Simulation summary

Mg substituting for Bi in Bi2O2Te (I4/mmm) (1 in 10) was studied in PBEsol, where its density of states within about 0.4 eV of the Fermi level equals 0.160 states/eV per atom.
Within optB86b-vdW, a neutral Al-site vacancy (V(Al)) (site 1 of 2) in WAlN2 (P3m1, trigonal) (32 atoms per supercell) is found to have a density of states within about 0.4 eV of the Fermi level of 0.292 states/eV per atom.
Within MS-B86bl, a Si substitutional on C (Si(C)) in Ta2CN (P-6m2, hexagonal) (substituted fraction x = 1/8) is found to have a density of states within about 0.4 eV of the Fermi level of 0.542 states/eV per atom.
The (110) surface of Pd2GeSi (P4mm) (19.3 Å film) was studied in r2SCAN, where its density of states within about 0.2 eV of the Fermi level equals 0.232 states/eV per atom.